Calculated properties

| Crystal | Space group | System | measured | Method | Remark | Formation energy [eV atom⁻¹] |
|---|---|---|---|---|---|---|
| WSTe | P3m1, trigonal | - | - | DFT-PBE | doubtful: it includes the strain energy of another functional's geometry | -0.33 |
| cubic platinum dibismuthide | - | - | - | DFT-PBE | - | -0.21 |
| ordered ReS₁.₅Te₀.₅ | P3m1, trigonal | - | - | DFT-PBEsol | doubtful: it includes the strain energy of another functional's geometry | -0.22 |
| Cs2Sr2Cl3Br3 | P-4m2 | - | - | DFT-PBE | - | -2.20 |
| ordered Hf₀.₅Zr₀.₂₅Ti₀.₂₅O₂ | P4̄2m, tetragonal | - | - | DFT (LDA) | - | -3.83 |
| ordered ZnS₀.₂₅Se₀.₂₅Te₀.₅ | Pm, monoclinic | - | - | DFT-PBEsol | doubtful: it includes the strain energy of another functional's geometry | -0.51 |
| Zn₂Cd₃Sn₃O₈ | P4mm, tetragonal | - | - | rev-vdW-DF2 | - | -1.09 |
| GeTe | P63mc | - | GeTe (R3m): formation enthalpy = -32.64 kJ/mol (298 K) | optB88-vdW | - | 0.03 |
| Li₄C₂N₃F₃ | P6̄2m, hexagonal | - | - | r²SCAN+D4 | doubtful: it includes the strain energy of another functional's geometry | -0.47 |
| PbSiN₂ | P3m1, trigonal | - | - | PET-MAD-S 1.6 (machine-learned potential) | doubtful: it includes the strain energy of another functional's geometry | -0.21 |
| SrPbRu2O6 | I-42m | - | - | DFT-PBEsol | - | -1.46 |
| PbHgSSe | Pmm2, orthorhombic | - | - | DFT-PBE | - | -0.25 |
| cadmium osmate | Fd3̄m, cubic | - | - | SevenNet-l3i5 (machine-learned potential) | - | -1.03 |
| diphosphorus triselenide | P2₁/c, monoclinic | - | - | PET-OMAD-S (machine-learned potential) | doubtful: it includes the strain energy of another functional's geometry | 0.05 |
| ordered Ge₀.₅Si₀.₅O₂ | P2₁, monoclinic | - | - | DFT-PBEsol | - | -2.25 |
| HfCrN2 | P4/mmm | - | - | SevenNet-l3i5 (machine-learned potential) | - | -1.09 |
| Mg₂HgPAs | P3m1, trigonal | - | - | DFT-PBE | - | -0.33 |
| LiCdAuSn | F4̄3m, cubic | - | - | DFT-PBEsol | - | -0.29 |
| Ni₃Au₃Sn₂ | Pm, monoclinic | - | - | DFT-r2SCAN | doubtful: it includes the strain energy of another functional's geometry | -0.01 |
| AgCuAl₄ | P4/mmm, tetragonal | - | - | PET-OMAD-S (machine-learned potential) | - | 0.08 |
| NaMn5F12 | Cmmm | - | - | PBE+U | - | -2.94 |
| HfV₂O₆ | P3̄m1, trigonal | - | - | optB86b-vdW | doubtful: it includes the strain energy of another functional's geometry | -2.73 |
| Sr2SnTiO6 | Pmm2 | - | - | DFT-PBEsol | - | -2.79 |
| ordered TiSi₀.₅Ge₁.₅ | P3m1, trigonal | - | - | DFT-PBE | - | 0.46 |
| ordered Ta₀.₅Nb₀.₅P | Imm2, orthorhombic | - | - | DFT-PBE | doubtful: it includes the strain energy of another functional's geometry | -1.00 |
| tantalum(IV) iodide | P4/mcc, tetragonal | - | - | DFT-PBEsol | - | -0.58 |
| ZrTi₂N₃ | C2/m, monoclinic | C2/m configuration | - | DFT (LDA) | - | -2.21 |
| ordered CdS₀.₂Te₀.₈ | I4/mmm, tetragonal | - | - | DFT-PBE | - | -0.29 |
| InAl2BSb4 | R3m | - | - | PET-MAD-S 1.6 (machine-learned potential) | - | 0.06 |
| CuSnS₂ | P4mm, tetragonal | - | - | rev-vdW-DF2 | - | -0.28 |
| TaVC₂ | P4/mmm, tetragonal | - | - | DFT-r2SCAN | doubtful: it includes the strain energy of another functional's geometry | -0.60 |
| HfMoV₂S₈ | P2/m, monoclinic | - | - | MACE-MPA-0 (machine-learned potential) | - | -0.82 |